Simulation summary

hexagonal TaN [P-6m2], at the lattice parameters of VN / PET-OMat-S (machine-learned potential) / bulk modulus 863 GPa [measured: unstrained TaN (phase not stated): bulk modulus = 288 GPa]
tetragonal Ni3Pd2 [I4/mmm] / DFT-PBE / density of states within about 0.2 eV of the Fermi level 1.569 states/eV per atom / spin polarisation near the Fermi level -70.04 % / largest spin moment on one atom 0.729 μB
monoclinic Au2PTe3I2 [Pm], -1% equibiaxial strain in (001) / DFT-PBE / density of states within about 0.2 eV of the Fermi level 0.336 states/eV per atom / energy relative to the unstrained cell 1.336 meV/atom / mean in-plane stress, positive in tension -0.706 GPa
ZnIn2GeO6 [R-3] / HSE06@PBE / calculated smallest direct gap 2.775 eV
tetragonal LiInO [P4/mmm] / PW91 / density of states within about 0.4 eV of the Fermi level 0.180 states/eV per atom
tetragonal NiCo4Fe5 [P4/mmm] / EAM (force field) / lowest optical phonon at the zone centre (negative if imaginary) 88.08 cm⁻¹
tetragonal Ag4Cl3Br [P4/mmm] / DFT-PBEsol / volume 19 Å³/atom
hexagonal NbWP2Cl2 [P-6m2] / DFT-PBE (remark: doubtful: it includes the strain energy of another functional's geometry) / formation energy 0.0 eV/atom